Calculated properties

low-density a-InGaZnO4 (ρ = 4.75 g/cm³), O atom (bonded to 2 In and 2 Zn at 1.99 to 2.32 Å), defect-free, melt-quenched sample 8; r2SCAN with semicore states (remark: such values missed their lab check; a learned potential made the glass); NQCC C_Q for ¹⁷O 3.36 MHz